Computed values

Within RPBE//rev-vdW-DF2, Co(CO)4* dissociation to Co(CO)3* and CO* on the Si-terminated CoSi2(111) surface at a precoverage of 8.1 Cl nm⁻² (1.12 nm² cell) (remark: the surface itself rearranges; the reactant is unbound in this method, so this means little) is found to have a reaction barrier measured from the adsorbed reactant of 1.39 eV.
Al(CH3)ClI* → Al(CH3)Cl* + I* on Al/Cu-terminated θ-CuAl2(101) was studied in optB88-vdW//rev-vdW-DF2 (remark: the same calculation in rev-vdW-DF2 missed its lab check), where its reaction barrier measured from the adsorbed reactant equals 0.15 eV and its transition-state energy referenced to the vapor-phase reactant equals -1.45 eV.
Within r2SCAN+rVV10//rev-vdW-DF2, Rh(Me-amd)(CO)2* → Rh(CH3NC(CH3)NCH2)(CO)2* + H* on Rh(111) with 10.2 Si nm⁻² preadsorbed (1.57 nm² cell, Me-amd: N,N'-dimethylacetamidinate) (remark: the same calculation in rev-vdW-DF2 missed its lab check on clean surfaces' barriers; the surface itself rearranges; the slab's lower magnetic state isn't used) is found to have a reaction barrier measured from the adsorbed reactant of 1.58 eV.
the elementary step *MoBr → *Mo + *Br on Mo(111) was studied in rev-vdW-DF2 (remark: this method missed its lab check; only an estimate, as no saddle converged), where its reaction barrier measured from the adsorbed reactant equals 0.29 eV.
the SiI3CH2CHCH2* → CH2CHCH2* + SiI3* step on the Ni/Si-terminated NiSi(010) slab (bulk axes ordered b < a < c) was studied in optB88-vdW//rev-vdW-DF2 (remark: the same calculation in rev-vdW-DF2 missed its lab check; only an estimate, as no saddle converged), where its reaction barrier measured from the adsorbed reactant equals 0.66 eV and its transition-state energy referenced to the vapor-phase reactant equals -1.67 eV.
the dissociation step *CH2CCH → *CH2 + *CHC on the (100) facet of HfN terminated by both Hf and N was studied in optB88-vdW//rev-vdW-DF2 (remark: the same calculation in rev-vdW-DF2 missed its lab check), where its reaction barrier measured from the adsorbed reactant equals 1.24 eV.
CHCHCHCHC* → CHCHCHC* + CH* on Pt(111) was studied in optB88-vdW//rev-vdW-DF2 (remark: the same calculation in rev-vdW-DF2 missed its lab check), where its reaction barrier measured from the adsorbed reactant equals 1.27 eV.
Within r2SCAN+rVV10//rev-vdW-DF2, iodine transfer from cyclo[CH(SiI3)CHCHCHCH]* to the Si-terminated ZrSi2(021) surface (axes c < a < b), giving cyclo[CH(SiI2)CHCHCHCH]* + I* (remark: the same calculation in rev-vdW-DF2 missed its lab check) is found to have a reaction barrier measured from the adsorbed reactant of 0.66 eV and a transition-state energy referenced to the vapor-phase reactant of -1.21 eV.
Within rev-vdW-DF2, the reaction Ir(EtCp)(chd)* → Ir(EtCp)* + chd* on Ir(111) precovered with 7.4 O per nm² (1.61 nm² cell, chd: 1,3-cyclohexadiene) (remark: this method missed its lab check on clean surfaces' barriers; includes a transfer of charge that depends on the cell, and is probably overstated; an adsorbed state may be short-lived; DFT didn't follow the whole path) is found to have a reaction barrier measured from the adsorbed reactant of 1.22 eV.
Within optB88-vdW//rev-vdW-DF2, AlH(CH3)2(a) → AlH(CH3)(a) + CH3(a) on Al-terminated RuAl(100) with 6.5 adsorbed CH3 per nm² (1.07 nm² cell) (remark: the same calculation in rev-vdW-DF2 missed its lab check on clean surfaces' barriers; the layer rearranges into a higher form than its reference, and a lower one may exist) is found to have a reaction barrier measured from the adsorbed reactant of 1.04 eV, a reverse barrier height, Eb,rev, from products at infinite separation on the surface of 0.55 eV, a transition-state energy referenced to the vapor-phase reactant of -0.14 eV and a change in apparent activation energy relative to the clean surface, both measured from the gas phase of 1.18 eV.
Within rev-vdW-DF2, AlH(CH3)2* → AlH(CH3)* + CH3* over NiAl(110) terminated by Al and Ni, CH3 precoverage 5.3 nm⁻² (0.94 nm² cell) (remark: this method missed its lab check on clean surfaces' barriers) is found to have a reaction barrier measured from the adsorbed reactant of 0.55 eV, a reverse barrier height, Eb,rev, from products at infinite separation on the surface of 0.23 eV, a transition-state energy referenced to the vapor-phase reactant of -1.41 eV and a change in apparent activation energy relative to the clean surface, both measured from the gas phase of -0.01 eV.
Within rev-vdW-DF2, O loss from MoO2Br2* to give MoOBr2* and O* on the Si-terminated (112) facet of tetragonal-phase MoSi2 already covered by 12.1 O adatoms per nm² (1.24 nm² cell) (remark: this method missed its lab check on clean surfaces' barriers; the surface itself rearranges; the layer rearranges into a higher form than its reference, and a lower one may exist; it may split as it lands; the layer has a lower arrangement that the search missed; may include a further rebuilding of the surface; only an estimate, as no saddle converged) is found to have a reaction barrier measured from the adsorbed reactant of 0.84 eV.
Within RPBE//rev-vdW-DF2, cyclo[CH(SiCl3)CHCHCHCH]* dissociating to (Cp)* + SiCl3* on the silicon/titanium-terminated C54-TiSi2(131) surface (axes a < b < c) is found to have a reaction barrier measured from the adsorbed reactant of 0.31 eV and a transition-state energy referenced to the vapor-phase reactant of 0.12 eV.
the reaction TaBr5* → TaBr4* + Br* on Si-terminated TaSi2(10-12) precovered with 6.5 CH3 per nm² (1.53 nm² cell) was studied in rev-vdW-DF2 (remark: this method missed its lab check on clean surfaces' barriers; the surface itself rearranges; the saddle has no imaginary mode on a rigid slab; the layer rearranges into a higher form than its reference, and a lower one may exist; getting through the layer probably has a higher barrier), where its reaction barrier measured from the adsorbed reactant equals 0.41 eV.
loss of one H atom from adsorbed NH3 to the surface, forming NH2* and H*, on Al-terminated Ni2Al3(10-11) was studied in RPBE//rev-vdW-DF2, where its reaction barrier measured from the adsorbed reactant equals 0.88 eV and its transition-state energy referenced to the vapor-phase reactant equals 0.11 eV.
Within RPBE//rev-vdW-DF2, the splitting of surface-bound NbBr5 into adsorbed NbBr4 and one bromine adatom on the silicon-terminated (10-12) face of NbSi2 precovered with 7.8 chlorine atoms per square nanometer (1.53 nm² cell) (remark: the surface itself rearranges; an adsorbed state may be short-lived; the layer has a lower arrangement that the search missed; the layer rearranges into a higher form than its reference, and a lower one may exist; the reactant is unbound in this method, so this means little) is found to have a reaction barrier measured from the adsorbed reactant of 1.51 eV.
Within r2SCAN+rVV10//rev-vdW-DF2, the reaction SiH2I2* → SiH2I* + I* on Ni-terminated δ-Ni2Si(100) (axes b < a < c) precovered with 5.7 I per nm² (1.05 nm² cell) (remark: the same calculation in rev-vdW-DF2 missed its lab check on clean surfaces' barriers; an adsorbed state may be short-lived; a lower path, on which other bonds change too, may exist) is found to have a reaction barrier measured from the adsorbed reactant of 0.66 eV and a reverse barrier height, Eb,rev, from products at infinite separation on the surface of 1.24 eV.
Within optB88-vdW//rev-vdW-DF2, the reaction Ru(Me-amd)2(CO)2* → Ru(Me-amd)(CO)2* + Me-amd* on Ru(10-15) precovered with 5.9 CO per nm² (1.69 nm² cell, Me-amd: N,N'-dimethylacetamidinate) (remark: the same calculation in rev-vdW-DF2 missed its lab check on clean surfaces' barriers) is found to have a reaction barrier measured from the adsorbed reactant of 0.17 eV and a change in apparent activation energy relative to the clean surface, both measured from the gas phase of 0.70 eV.
the dissociation step *Al(CH3)2F → *Al(CH3)F + *CH3 on the (110) facet of CoAl terminated by both Al and Co was studied in r2SCAN+rVV10//rev-vdW-DF2 (remark: the same calculation in rev-vdW-DF2 missed its lab check; the slab's lower magnetic state isn't used), where its reaction barrier measured from the adsorbed reactant equals 0.13 eV and its transition-state energy referenced to the vapor-phase reactant equals -1.24 eV.
the reaction SiH3CH3* → CH3* + SiH3* on Si-terminated Mo3Si(110) precovered with 7.4 CH3 per nm² (1.35 nm² cell) was studied in optB88-vdW//rev-vdW-DF2 (remark: the same calculation in rev-vdW-DF2 missed its lab check on clean surfaces' barriers; the layer rearranges into a higher form than its reference, and a lower one may exist; the layer has a lower arrangement that the search missed), where its reaction barrier measured from the adsorbed reactant equals 0.89 eV.
the reaction Zr(N(CH3)2)2* → Zr(CH3NCH2)(N(CH3)2)* + H* on Al-terminated D023-ZrAl3(110) was studied in r2SCAN+rVV10//rev-vdW-DF2 (remark: the same calculation in rev-vdW-DF2 missed its lab check; the barrier may be too low, as DFT didn't follow the whole path), where its reaction barrier measured from the adsorbed reactant equals 0.59 eV.
Br loss from WBr5* to give WBr4* and Br* on the Si-terminated (112) facet of tetragonal-phase WSi2 already carrying 7.2 H adatoms per nm² (1.24 nm² cell) was studied in rev-vdW-DF2 (remark: this method missed its lab check on clean surfaces' barriers; the layer rearranges into a higher form than its reference, and a lower one may exist; the top lies below the separated reactants or products), where its reaction barrier measured from the adsorbed reactant equals -0.02 eV and its change in apparent activation energy relative to the clean surface, both measured from the gas phase equals 1.42 eV.
*SiCl2I → *SiClI + *Cl on the Si/Ti-terminated Ti5Si3(0001) facet was studied in r2SCAN+rVV10//rev-vdW-DF2 (remark: the same calculation in rev-vdW-DF2 missed its lab check; run without spin, with rev-vdW-DF2's change with spin added; the program warned about an electronic state; the barrier may be too low, as DFT didn't follow the whole path), where its reaction barrier measured from the adsorbed reactant equals 0.74 eV.
Within RPBE//rev-vdW-DF2, loss of one I atom from adsorbed SiH2I2 to the surface, forming SiH2I* and I*, on Si-terminated Mo5Si3(110) (remark: the barrier may be too low, as DFT didn't follow the whole path; it probably has a faster way to split) is found to have a reaction barrier measured from the adsorbed reactant of 0.43 eV and a transition-state energy referenced to the vapor-phase reactant of -0.10 eV.
the reaction AlI3* → AlI2* + I* on Al-terminated γ-TiAl(110) precovered with 8.8 Cl per nm² (1.37 nm² cell) was studied in r2SCAN+rVV10//rev-vdW-DF2 (remark: the same calculation in rev-vdW-DF2 missed its lab check on clean surfaces' barriers; the surface itself rearranges; the layer rearranges into a higher form than its reference, and a lower one may exist; the layer has a lower arrangement that the search missed; the search may have missed a lower arrangement of the layer; may include a further rebuilding of the surface; the layer is metastable; the slab's lower magnetic state isn't used), where its reaction barrier measured from the adsorbed reactant equals 0.66 eV.
Within RPBE//rev-vdW-DF2, the reaction CH3C(CH3)OH* → CH3C(CH2)OH* + H* on W(110) is found to have a reaction barrier measured from the adsorbed reactant of 0.55 eV.
the reaction Al(CH3CH(CH2)CH3)2I* → Al(CH3CH(CH2)CH3)2* + I* on Al/Cu-terminated η2-CuAl(001) (axes b < c < a) was studied in RPBE//rev-vdW-DF2, where its reaction barrier measured from the adsorbed reactant equals 0.26 eV and its transition-state energy referenced to the vapor-phase reactant equals -0.13 eV.